DFT results

Formula	Symmetry	System	Functional	Remark	Result
cubic Sc2O3	#206	N-vacancy pair (N(O)–V(O))	HSE06 hybrid DFT	-	total magnetisation (charge state +4) 1 μ_B; total magnetisation (charge state +2) 1 μ_B; total magnetisation (charge state +1) 0 μ_B; total magnetisation (charge state 0) 1 μ_B; total magnetisation (charge state -1) 0 μ_B
Li2Mn(SO4)2	#14	(0 1 0) facet, outermost layer O (out of LiO2), subsurface SO, LiO (out of LiO2) and O	r²SCAN+U	-	surface relaxation Δz of the outer O atoms (relative to the slab center, outward positive) -0.41 Å
CuAu-ordered InGaP2	-	Cr dopant on a Ga site (Cr(Ga)), at the defect's most favorable μ limit	r²SCAN with HSE06 band edges	-	midgap formation energy 1.26 eV
KSmF4	Pnma	(102) surface, ending in F over KF	r2SCAN meta-GGA	-	γ_surf 0.57 J/m2
Ba3Gd2O7	#139	(0 0 1) facet, outermost layer O, subsurface Ba	r2SCAN meta-GGA	-	γ_surf 0.65 J/m2
ScPSe2S2	#2	-	r²SCAN+rVV10	-	exfoliation energy (E_exf) 14.6 meV Å⁻²; E_exf per atom 51 meV/atom; monolayer ionization potential 6.35 eV; electron affinity (EA) of a single layer 4.55 eV
paracostibite (CoSbS)	-	(0 0 1) facet, outermost layer Sb, subsurface Co, from the bulk band edges	r2SCAN meta-GGA	-	CBM depth below vacuum 4.59 eV
La2IrPd3Ga4	#115	(1 1 2) facet, outermost layer PdGa, subsurface La2IrPdGa2	r2SCAN meta-GGA	-	work function φ 3.80 eV
BiRuSbO6	#163	(10-12) facet, outermost layer 2 O, subsurface 2 O and RuSb, from the bulk band edges	HSE06 hybrid DFT	-	VBM depth below vacuum 5.97 eV
Zn4Te3Se	P-43m	Se on Zn's site	r²SCAN+rVV10 with HSE06 band edges	-	zero-phonon line for hole capture in charge state -2 1.32 eV; dFC (hole capture, initial charge state -2) 0.62 eV; mean phonon energy ħω for hole capture at q = -2 9 meV; lower bound on the electron–phonon coupling strength (Huang–Rhys S) for hole capture at defect charge -2 70.7; classical NMP hole-capture barrier (initial charge state -2) 0.20 eV; emission peak energy for radiative hole capture in charge state -2 0.71 eV
BaGa2Se4	Cccm	(010) surface, ending in half a plane of Ba over Se	r²SCAN+rVV10	-	surface relaxation Δz of the outer Ba atoms (relative to the slab center, outward positive) -0.51 Å
Y2V2O7	P-1	(010) surface, ending in O over O and YV, from the bulk band edges	HSE06 hybrid DFT	-	VBM depth below vacuum 4.40 eV
CuGa(Te0.25Se0.75)2	#122	randomly substituted solid solution	r²SCAN+rVV10	-	alloy mixing energy E_mix 14.9 meV/atom; alloy interaction parameter 0.159 eV per shared site; ρ 5.74 g/cm^3; (V − V_Vegard)/V_Vegard 0.1 %
Zr5GaSn3	#193	(0001) facet, outermost layer half a plane of Zr2Ga, subsurface Zr3Sn3	r2SCAN meta-GGA	-	γ_surf 1.70 J/m2
CaZnOS	#186	La dopant on a Ca site (La(Ca)), at the defect's most favorable μ limit	r²SCAN with HSE06 band edges	further charges may be stable	midgap formation energy -0.01 eV
Pr2Ni5B4	#12	(0 0 1) facet, outermost layer Ni, subsurface Pr	r2SCAN meta-GGA	-	work function φ 3.10 eV